Simulation summary

formula; symmetry; case; method; calculated band-gap energy [eV]; experiment
CoNiAl2(110) surface; P4/mmm, No. 123; 4.1 Å thick film; DFT (PBEsol); 0.00; -
beta-antimony tetroxide(001) surface; C2/c, No. 15; 3.9 Å thick film; PBE+D3(BJ); 0.00; bulk SbO2 (phase not stated): optical gap = 2.95 eV (UV spectroscopy)